First-principles data

formula  symmetry  system  functional  remark  result
YRhCoP₂  I-4m2  -  DFT (PBEsol)  not the ground state  density of states within about 0.2 eV of the Fermi level 0.586 states/eV per atom; spin polarisation near the Fermi level 14.07 %; shear modulus (Hill average) 84.23 GPa; Young's modulus (Hill average) 215.7 GPa; elastic constant C11 261.4 GPa; elastic constant C12 72.68 GPa
HfAg₂  P4/nmm  P = 7.5 GPa  TM  -  density of states within about 0.2 eV of the Fermi level 0.343 states/eV per atom
RuPt  Pm-3m  -  r2SCAN meta-GGA  -  density of states within about 0.2 eV of the Fermi level 1.338 states/eV per atom; mean Fermi velocity 4.275 10⁵ m/s
NiSbTe  Pmn21  -  DFT (PBEsol)  -  density of states within about 0.2 eV of the Fermi level 0.561 states/eV per atom; shear modulus (Hill average) 40.60 GPa; Young's modulus (Hill average) 106.5 GPa; Drude plasma energy (mean over directions) 4.617 eV; resistivity times mean free path, ρλ (mean over directions) 13.44 10⁻¹⁶ Ω m²; Poisson's ratio (Hill average) 0.312
LaAuZn₂Si  Imm2  -  PBEsol+SOC  -  density of states within about 0.2 eV of the Fermi level 0.362 states/eV per atom
CuGeP₂  I-42d  -  PBEsol+SOC  -  density of states within about 0.2 eV of the Fermi level 0.495 states/eV per atom
Sr₂Mg₂SiGe  P4mm  -2.25% axial strain along [110] at fixed cross-section  TM  -  density of states within about 0.2 eV of the Fermi level 0.102 states/eV per atom; energy relative to the unstrained cell 3.927 meV/atom; uniaxial stress, positive in tension -2.402 GPa
Ti₄NiCu  P4/mmm  -  vdW-DF3-opt2  -  density of states within about 0.2 eV of the Fermi level 0.633 states/eV per atom
AlSc3Ru2  P4/mmm  on the lattice of MgSc3Ru2  WC  -  density of states within about 0.2 eV of the Fermi level 0.527 states/eV per atom
Lu2AsBi  R-3m  +2.4% biaxial strain in the (0001) plane  r2SCAN meta-GGA  -  density of states within about 0.2 eV of the Fermi level 0.124 states/eV per atom; energy relative to the unstrained cell 11.73 meV/atom; mean in-plane stress, positive in tension 2.883 GPa
CaGa2Si2  P-3m1  on the lattice of LaGa2Si2  DFT (PBEsol)  -  density of states within about 0.2 eV of the Fermi level 0.338 states/eV per atom; Drude plasma energy (mean over directions) 4.213 eV; Drude plasma energy (in the basal plane) 4.545 eV; Drude plasma energy (along c) 3.455 eV; resistivity times mean free path, ρλ (mean over directions) 19.80 10⁻¹⁶ Ω m²; resistivity times mean free path, ρλ (in the basal plane) 17.35 10⁻¹⁶ Ω m²
W₄Rh  I4/mmm  -  r2SCAN meta-GGA  -  density of states within about 0.2 eV of the Fermi level 1.260 states/eV per atom; Drude plasma energy (mean over directions) 5.031 eV; Drude plasma energy (in the basal plane) 5.231 eV; Drude plasma energy (along c) 4.606 eV; resistivity times mean free path, ρλ (mean over directions) 7.700 10⁻¹⁶ Ω m²; resistivity times mean free path, ρλ (in the basal plane) 6.834 10⁻¹⁶ Ω m²